Formula  System  Theory  Remark  Result
aqueous cleavage of the Si-Si bond of SiH(OSiH3)2-SiH3 (a cluster model of silicon's native oxide) by acid hydrolysis with H3O⁺  extra explicit H2O: 3, etchant: 1 mol/L, pathway: direct, no adduct  ωB97M-V/C-PCM//B3LYP-D4  this method missed its lab check; probably too high, as the hydronium must stay beside the bond  Gibbs free energy of activation ΔG‡ at 25 °C for the greatest climb from the reactants or any previously reached minimum 168.2 kJ mol⁻¹; log10 of the Eyring rate constant per bond (s⁻¹) at 25 °C and 1 M etchant -16.7
the aqueous cleavage of the Ge-Se bond of GeH2(OH)-SeGeH3 (a cluster model of GeSe) by HBr  3 further explicit waters, etchant at 1 mol/L, its parts already together, direct path with no adduct  ωB97M-V/SMD//B3LYP-D4  this method missed its lab check; the vibrations don't confirm a saddle  Gibbs free energy of activation ΔG‡ at 25 °C for the greatest climb from the reactants or any previously reached minimum 67.2 kJ mol⁻¹; log10 of the reaction rate per bond in 1/s from the Eyring equation at 25 °C with the preassociated etchant complex at 1 M 1.0
the aqueous oxidation of the Si-Si bond of SiH3-SiH3 (a cluster model of silicon) by HO2⁻  6 further explicit waters, etchant at 1 mol/L, an alternative to the lowest path found, multistep oxidation  ωB97M-V/C-PCM//B3LYP-D4  this method missed its lab check  Gibbs free energy of activation ΔG‡ at 25 °C for the greatest climb from the reactants or any previously reached minimum 60.9 kJ mol⁻¹
rupture of the W–N bond of WO<sub>2</sub>(OH)-NHWO<sub>2</sub>OH (a molecular model of the oxidised surface of tungsten nitride) by the HF<sub>2</sub>⁻ anion in water  1 M etchant, 3 extra explicit solvent waters, competing path to the lowest found, bond from metal to incoming group forms first  r²SCAN-D4/SMD//B3LYP-D4  this method missed its lab check; the metal has fewer neighbors than in many solids, so may react far more easily than its film; the metal may hold too few waters; ωB97M-V's barriers on metals are below measured ones; forms with a further bridge, which can be much lower, were left out  Gibbs free energy of activation ΔG‡ at 25 °C for the greatest climb from the reactants or any previously reached minimum 33.4 kJ mol⁻¹
rupture of the Si-O bond between SiF<sub>3</sub> and OAl(OH)<sub>3</sub> in the monoanionic Al silicate cluster by HF in water  with 3 extra explicit water molecules and 1 M etchant, via an associative route  ωB97M-V/SMD//B3LYP-D4  this method missed its lab check; the metal has fewer neighbors than in many solids, so may react far more easily than its film; the metal may hold too few waters; forms with a further bridge, which can be much lower, were left out  Gibbs free energy of activation ΔG‡ at 25 °C for the greatest climb from the reactants or any previously reached minimum 31.8 kJ mol⁻¹; log10 of the Eyring rate constant per bond (s⁻¹) at 25 °C and 1 M etchant 7.2
oxidation of the Si-Si bond of cluster-model SiGe, Si(OH)<sub>3</sub>-Si(GeH<sub>3</sub>)<sub>3</sub>, by peracetic acid (PAA) in water  3 extra explicit H2O, [etchant] = 1 M, multistep oxidation pathway  r²SCAN-D4/SMD//B3LYP-D4  this method missed its lab check  Gibbs free energy of activation ΔG‡ at 25 °C for the greatest climb from the reactants or any previously reached minimum 62.0 kJ mol⁻¹; log10 of the Eyring rate constant per bond (s⁻¹) at 25 °C and 1 M etchant 1.9
the aqueous cleavage of the Si-O bond of Si(OH)F2-OSiH3 (a cluster model of SiO2) by acid hydrolysis with H3O⁺  1 further explicit water, etchant at 1 mol/L, associative path  LC-ωPBE-D3(BJ)/SMD//B3LYP-D4  this method missed its lab check; with so few waters the barrier may be far off  Gibbs free energy of activation ΔG‡ at 25 °C for the greatest climb from the reactants or any previously reached minimum 103.4 kJ mol⁻¹; log10 of the Eyring rate constant per bond (s⁻¹) at 25 °C and 1 M etchant -5.3
the aqueous cleavage of the Si-O bond of Si(OH)3-OH by OH⁻  2 further explicit waters, etchant at 1 mol/L, associative path  LC-ωPBE-D3(BJ)/SMD//B3LYP-D4  this method missed its lab check  Gibbs free energy of activation ΔG‡ at 25 °C for the greatest climb from the reactants or any previously reached minimum 46.8 kJ mol⁻¹; log10 of the Eyring rate constant per bond (s⁻¹) at 25 °C and 1 M etchant 4.6
reaction of the OH⁻ anion with SiF<sub>3</sub>–OSi(OH)<sub>3</sub> (model compound for SiO<sub>2</sub>) that cleaves the Si–O linkage in water  with 4 extra explicit water molecules and 1 M etchant, via an associative route  r²SCAN-D4/SMD//B3LYP-D4  this method missed its lab check  Gibbs free energy of activation ΔG‡ at 25 °C for the greatest climb from the reactants or any previously reached minimum 57.0 kJ mol⁻¹; log10 of the Eyring rate constant per bond (s⁻¹) at 25 °C and 1 M etchant 2.8
reaction of the HF<sub>2</sub>⁻ anion with MoO<sub>2</sub>(OH)–OMoO<sub>2</sub>OH (model compound for MoO<sub>3</sub>) that cleaves the Mo–O linkage in water  1 M etchant, 2 extra explicit solvent waters, competing path to the lowest found, bond from metal to incoming group forms first  r²SCAN-D4/SMD//B3LYP-D4  this method missed its lab check; the metal has fewer neighbors than in many solids, so may react far more easily than its film; the metal may hold too few waters; ωB97M-V's barriers on metals are below measured ones; forms with a further bridge, which can be much lower, were left out  Gibbs free energy of activation ΔG‡ at 25 °C for the greatest climb from the reactants or any previously reached minimum 24.7 kJ mol⁻¹
hydrolytic cleavage of the silicon–oxygen bond of the SiO<sub>2</sub> model compound Si(OSiH<sub>3</sub>)<sub>2</sub>(OH)-OH by H<sub>3</sub>O⁺ in aqueous acid  with 3 extra explicit water molecules and 1 M etchant, via an associative route  ωB97M-V/C-PCM//B3LYP-D4  this method missed its lab check; probably too high, as the hydronium must stay beside the bond  Gibbs free energy of activation ΔG‡ at 25 °C for the greatest climb from the reactants or any previously reached minimum 71.1 kJ mol⁻¹; log10 of the Eyring rate constant per bond (s⁻¹) at 25 °C and 1 M etchant 0.3
aqueous oxidation of the Si-H bond of Si(CH3)3-H (a cluster model of hydrogen-rich SiC or SiCO) by HO2⁻  3 further explicit waters, etchant at 1 mol/L, a second alternative to the lowest path found, multistep oxidation  ωB97M-V/C-PCM//B3LYP-D4  this method missed its lab check  Gibbs free energy of activation ΔG‡ at 25 °C for the greatest climb from the reactants or any previously reached minimum 111.9 kJ mol⁻¹
Si-O bond cleavage of cluster Si(CF<sub>3</sub>)(OH)<sub>2</sub>-OSiH<sub>3</sub> (modelling a low-k film or a silane monolayer) by aqueous HF with H<sub>3</sub>O⁺  3 extra explicit H2O, [preassociated etchant] = 1 M, associative mechanism  ωB97M-V/C-PCM//B3LYP-D4  this method missed its lab check  Gibbs free energy of activation ΔG‡ at 25 °C for the greatest climb from the reactants or any previously reached minimum 48.2 kJ mol⁻¹; log10 of the reaction rate per bond in 1/s from the Eyring equation at 25 °C with the preassociated etchant complex at 1 M 4.3
wet-chemical step in which aqueous OH⁻ breaks the Si-Cl bond on post-halogen-etch silicon (modeled as the cluster Si(SiH<sub>3</sub>)<sub>3</sub>-Cl)  1 extra explicit H2O, 1 M etchant, direct path, no adduct  ωB97M-V/SMD//B3LYP-D4  this method missed its lab check; rough, as its top isn't a saddle; with so few waters the barrier may be far off  Gibbs free energy of activation ΔG‡ at 25 °C for the greatest climb from the reactants or any previously reached minimum 28.5 kJ mol⁻¹; log10 of the Eyring rate constant per bond (s⁻¹) at 25 °C and 1 M etchant 7.8; log_10 of the per-bond second-order Eyring rate constant (M⁻¹ s⁻¹) at 25 °C in the dilute limit 7.8
the aqueous oxidation of the Ge-H bond of GeH2(SiH3)-H (a cluster model of SiGe) by H2O2 with F⁻  3 further explicit waters, etchant at 1 mol/L, its parts already together, one-step oxidation  r²SCAN-D4/SMD//B3LYP-D4  this method missed its lab check; B3LYP-D4 and ωB97M-V disagree, so the saddle may be misplaced; ωB97M-V's barriers for Ge and SiGe are far above those from measured etch rates  Gibbs free energy of activation ΔG‡ at 25 °C for the greatest climb from the reactants or any previously reached minimum 93.9 kJ mol⁻¹; log10 of the reaction rate per bond in 1/s from the Eyring equation at 25 °C with the preassociated etchant complex at 1 M -3.6
solution-phase oxidation by HO<sub>2</sub>⁻ of the Si–Si linkage in Si(OH)<sub>3</sub>–Si(SiH<sub>3</sub>)<sub>3</sub> (a cluster mimicking silicon, with water as solvent)  3 extra explicit H2O, [etchant] = 1 M, multistep oxidation pathway  ωB97M-V/C-PCM//B3LYP-D4  this method missed its lab check  Gibbs free energy of activation ΔG‡ at 25 °C for the greatest climb from the reactants or any previously reached minimum 39.5 kJ mol⁻¹; log10 of the Eyring rate constant per bond (s⁻¹) at 25 °C and 1 M etchant 5.9
hydrolytic cleavage of the silicon–oxygen bond of the SiO<sub>2</sub> model compound Si(OH)<sub>2</sub>F-OSi(OH)<sub>3</sub> by H<sub>3</sub>O⁺ in aqueous acid  with 4 extra explicit water molecules and 1 M etchant, via an associative route  LC-ωPBE-D3(BJ)/SMD//B3LYP-D4  this method missed its lab check; probably too high, as the hydronium must stay beside the bond  Gibbs free energy of activation ΔG‡ at 25 °C for the greatest climb from the reactants or any previously reached minimum 67.7 kJ mol⁻¹; log10 of the Eyring rate constant per bond (s⁻¹) at 25 °C and 1 M etchant 0.9
aqueous cleavage of the Si-Si bond of SiH<sub>2</sub>-Si on an edge of a ten-atom silicon cage capped with H, as on a (100) face (a cluster model of silicon), by water (helped by H<sub>3</sub>PO<sub>4</sub>)  extra explicit H2O: 3, etchant: 1 mol/L, pathway: direct, no adduct  LC-ωPBE-D3(BJ)/SMD//B3LYP-D4  this method missed its lab check  Gibbs free energy of activation ΔG‡ at 25 °C for the greatest climb from the reactants or any previously reached minimum 139.9 kJ mol⁻¹; log10 of the Eyring rate constant per bond (s⁻¹) at 25 °C and 1 M etchant -11.7
reaction of the OH⁻ anion with In(OH)<sub>2</sub>(H<sub>2</sub>O)–PH<sub>2</sub> (model compound for InP) that cleaves the In–P linkage in water  hydrolysis in 1 M etchant with 2 extra explicit solvent waters  DLPNO-CCSD(T)/CBS//B3LYP-D4 plus ωB97M-V/SMD solvation  this method missed its lab check; the metal has fewer neighbors than in many solids, so may react far more easily than its film; the metal may hold too few waters; ωB97M-V's barriers on metals are below measured ones  Gibbs free energy of activation ΔG‡ at 25 °C for the greatest climb from the reactants or any previously reached minimum 108.6 kJ mol⁻¹; log10 of the Eyring rate constant per bond (s⁻¹) at 25 °C and 1 M etchant -6.2
Si–O bond cleavage in SiF<sub>3</sub>-OHf(OH)<sub>3</sub> (hafnium silicate cluster model) by HF with H<sub>3</sub>O⁺ in aqueous solution  3 extra explicit H2O, [preassociated etchant] = 1 M, associative mechanism  LC-ωPBE-D3(BJ)/SMD//B3LYP-D4  this method missed its lab check; the metal has fewer neighbors than in many solids, so may react far more easily than its film; the metal may hold too few waters; forms with a further bridge, which can be much lower, were left out  Gibbs free energy of activation ΔG‡ at 25 °C for the greatest climb from the reactants or any previously reached minimum 40.0 kJ mol⁻¹; log10 of the reaction rate per bond in 1/s from the Eyring equation at 25 °C with the preassociated etchant complex at 1 M 5.8
aqueous oxidation of the Si-Ge bond of Si(OH)2-Ge on an edge of a ten-atom cage cut from silicon and capped with H, as on a (100) face, with Si elsewhere (a cluster model of SiGe) by peracetic acid  3 extra explicit H2O, [etchant] = 1 M, multistep oxidation pathway  ωB97M-V/SMD//B3LYP-D4  this method missed its lab check; ωB97M-V's barriers for Ge and SiGe are far above those from measured etch rates  Gibbs free energy of activation ΔG‡ at 25 °C for the greatest climb from the reactants or any previously reached minimum 70.7 kJ mol⁻¹; log10 of the Eyring rate constant per bond (s⁻¹) at 25 °C and 1 M etchant 0.4; log_10 of the per-bond second-order Eyring rate constant (M⁻¹ s⁻¹) at 25 °C in the dilute limit 0.4
Si–N scission reaction between F⁻ and a water-solvated silicon nitride cluster (Si(NH<sub>2</sub>)<sub>3</sub>-NH<sub>2</sub>)  1 additional explicit water molecule(s), etchant 1 mol/L, associative pathway  r²SCAN-D4/SMD//B3LYP-D4  this method missed its lab check; with so few waters the barrier may be far off; ωB97M-V's Si-N barriers are far below those from measured etch rates  Gibbs free energy of activation ΔG‡ at 25 °C for the greatest climb from the reactants or any previously reached minimum 54.2 kJ mol⁻¹; log10 of the Eyring rate constant per bond (s⁻¹) at 25 °C and 1 M etchant 3.3
hydrolytic cleavage of the Si-O linkage of Si(CH<sub>2</sub>CH<sub>2</sub>CF<sub>3</sub>)(OH)<sub>2</sub>-OSiH<sub>3</sub> in neutral water (cluster model, low-k film or silane monolayer)  +3 explicit H2O, pure H2O, associative  LC-ωPBE-D3(BJ)/SMD//B3LYP-D4  this method missed its lab check  Gibbs free energy of activation ΔG‡ at 25 °C for the greatest climb from the reactants or any previously reached minimum 104.5 kJ mol⁻¹; log₁₀(k<sub>TST</sub>/s⁻¹) per bond (pure H₂O, 25 °C) -5.5
aqueous cleavage of the Ge-Ge bond of GeH-Ge at a corner of a ten-atom germanium cage capped with H, as on a (111) face (a cluster model of germanium), by HF<sub>2</sub>⁻  extra explicit H2O: 3, etchant: 1 mol/L, pathway: direct, no adduct  ωB97M-V/C-PCM//B3LYP-D4  this method missed its lab check; rough, as its top isn't a saddle; ωB97M-V's barriers for Ge and SiGe are far above those from measured etch rates  Gibbs free energy of activation ΔG‡ at 25 °C for the greatest climb from the reactants or any previously reached minimum 151.0 kJ mol⁻¹; log10 of the Eyring rate constant per bond (s⁻¹) at 25 °C and 1 M etchant -13.7